Calculated properties

With DFT (PBEsol), we obtain for the (010) surface of Pt6STe5 (Cm) (5.8 Å film) a specific surface energy of 1.13 J m⁻².
With DFT-LDA, we obtain for a neutral nitrogen-site vacancy in trigonal Zr$_4$Al$_2$CN (P-3m1, No. 164) (32-atom supercell) a density of states within about 0.4 eV of the Fermi energy of 0.502 states/eV per atom.
Calculations on a neutral Sb vacancy (site 3 of 4) in Sb4SSe3Te2 (P1) (30-atom cell, from the pure elements) with PET-OMAD-S+D3(BJ) (machine-learned potential) yield an E$_f$ of 1.42 eV.
With hybrid DFT (HSE06), we obtain for a (001)-oriented tetragonal SnGeO$_4$ surface (P-42$_1$m, No. 113) (6.1 Å thick film) a calculated lowest direct bandgap of 3.100 eV.
Calculations on monoclinic SnGeBi$_4$Te$_8$ (C2/m, No. 12) with rev-vdW-DF2 yield a cell length a of 27.81 Å, a cell length b of 4.402 Å, a length of lattice vector c of 7.640 Å, a theoretical density of 7.306 g/cm³, a mean nearest-neighbour distance of 3.068 Å and a conventional unit-cell parameter β of 95.36 °.
Calculations on monoclinic Pd$_5$Cu$_2$ (C2/m, No. 12) with PET-OMat-S (machine-learned potential) yield a K$_0$ of 154 GPa.
In the lab, Mo (Im-3m) shows a mean surface energy of 1.96 J/m² (solid-vapor, at the melting point). With spline MEAM (force field), we obtain for a (111)-oriented bcc molybdenum surface (12.8 Å thick film) a specific surface energy of 3.22 J m⁻².
With DFT (PBE), we obtain for the (100) surface of CsLiTeO4 (I-4) (15.1 Å film) a calculated lowest direct bandgap of 2.583 eV.